Computed values

| Compound | Space group | Functional | Result |
|---|---|---|---|
| LuScTa2O8 | I-4m2 | HSE | calculated Eg 5.7 eV |
| InGaBAlP₄ | Pm, #6 | GGA-PBEsol | volume 19 Å3/atom |